wurtzite magnesium telluride
functional: the relaxation of a second structure type (r2SCAN+rVV10)
DFT bandgap shift ΔE$_g$ on going to the rocksalt phase: -2.18 eV
volume change on transformation to the rock-salt structure: -22.2 %